orthorhombic Hg₃ZnS₂Te₂ (Pmm2), (001) plane strained biaxially by -2.4%
functional: DFT (r2SCAN)
maximum distance from S to its first-shell neighbors: 2.584 Å
strain perpendicular to the (001) plane: 3.358 %

orthorhombic Hg₄Se₃S (Amm2), pressure: 2 GPa
functional: DFT (r2SCAN)
maximum distance from S to its first-shell neighbors: 2.613 Å
dilatation ΔV/V: -3.970 %

monoclinic Si₂S₃O (C2), (010) plane strained biaxially by +3%
functional: hybrid DFT (HSE06)
maximum distance from S to its first-shell neighbors: 2.147 Å
strain perpendicular to the (010) plane: -1.203 %

orthorhombic Cu₂CdGeS₂Se₂ (Fmm2), (001) plane strained biaxially by -2.4%
functional: hybrid DFT (HSE06)
maximum distance from S to its first-shell neighbors: 2.544 Å
strain perpendicular to the (001) plane: 3.057 %

triclinic NaAgHgGeSSe₃ (P1), (010) plane strained biaxially by +1%
functional: hybrid DFT (HSE06)
maximum distance from S to its first-shell neighbors: 2.691 Å
strain perpendicular to the (010) plane: -1.263 %

monoclinic Pb₄SSe₂Te (P2/m), (001) plane strained biaxially by -1.6%
functional: DFT (r2SCAN)
maximum distance from S to its first-shell neighbors: 3.063 Å
strain perpendicular to the (001) plane: 1.663 %

monoclinic SnPtS₂Se₂ (C2/m), -1.6% [001] uniaxial strain
functional: r2SCAN+D3(BJ)
maximum distance from S to its first-shell neighbors: 2.546 Å
average strain perpendicular to the loading direction: 0.540 %

Cu4SnGeS6 (Cm), +1% biaxial strain in the (100) plane
functional: DFT (PBEsol)
maximum distance from S to its first-shell neighbors: 2.535 Å
strain perpendicular to the (100) plane: -0.744 %

triclinic Pb₂Hg₄Se₃S₃ (P1), (001) plane strained biaxially by +1%
functional: DFT (r2SCAN)
maximum distance from S to its first-shell neighbors: 3.051 Å

monoclinic Sn₂PtS₄Se₂ (C2/m), (100) plane strained biaxially by +1%
functional: r2SCAN+D3(BJ)
maximum distance from S to its first-shell neighbors: 2.599 Å
strain perpendicular to the (100) plane: -1.438 %

orthorhombic CsPSSe₂ (Immm), +1.6% [100] uniaxial strain
functional: hybrid DFT (HSE06)
maximum distance from S to its first-shell neighbors: 2.140 Å
average strain perpendicular to the loading direction: -0.212 %

monoclinic Sb₄O₂S₂TeSe (Cm), +2% [010] uniaxial strain
functional: r2SCAN+D3(BJ)
maximum distance from S to its first-shell neighbors: 2.433 Å
average strain perpendicular to the loading direction: -0.364 %